AlP3N4 (Pmm2) by r2SCAN+rVV10 -> D(E) averaged from about 0.2 eV below to about 0.2 eV above E_F 0.243 states/eV per atom
2H-CuScO₂ by PBE -> lowest zone-centre optic mode frequency (negative when imaginary) 52.88 cm-1, direction-averaged optical dielectric constant 5.860, long-wavelength index of refraction (isotropic average) 2.421, optical anisotropy Δn (n_e − n_o) -0.154
ordered CsSnCl₁.₅Br₁.₅ (Pmm2), biaxially strained by -2.4% in the (001) plane by r2SCAN -> orientationally averaged effective hole mass (harmonic average) 0.095 m_e, E(ε) − E(0) 4.533 meV per atom, average in-plane stress (σ_xx + σ_yy)/2 (tensile > 0) -0.850 GPa
Sr₃V₂AlO₉ (Cm) by PBE+U -> maximum site-projected spin moment 0.970 μ_B
cubic SrHfO₃ by TPSS -> average volume per atom 14.1 A^3/atom
ordered Ge₀.₅Sn₀.₅PbC (P3m1) by rev-vdW-DF2 -> average volume per atom 22.4 A^3/atom
Na₄PtPdC₄ (P3̄m1) by PBEsol -> average volume per atom 18.0 A^3/atom
ordered Hf₀.₃₇₅Ti₀.₆₂₅Si (Pm) by rVV10 (remark: doubtful: it includes the strain energy of another functional's geometry) -> heat of formation -0.66 eV per atom
GaTe, sheet, on the lattice of GaSe by PBEsol -> ionization potential (IP) 4.36 eV
CaS3 (Pmm2) by r2SCAN (remark: doubtful) -> D(E) averaged from about 0.2 eV below to about 0.2 eV above E_F 0.147 states/eV per atom
Cs₂Se (Pnma), relaxed from Pnma by SevenNet-0 (machine-learned potential) -> heat of formation -1.07 eV per atom
tetragonal Mn₂Sb (P4/nmm), biaxially strained by -2.4% in the (001) plane by PBE -> cell parameter a 3.811 Å, lattice parameter c 6.611 Å, theoretical density 8.014 g/cm^3, mean nearest-neighbour distance 2.653 Å, shortest Sb nearest-neighbour distance 2.702 Å, maximum first-shell Sb–neighbour separation r_max 2.793 Å [observed: unstrained Mn2Sb (C38 type, P4/nmm): a = 4.09, c = 6.57 Å; unstrained Mn2Sb (tetragonal, P4/nmm): density 7 g/cm³ (298 K)]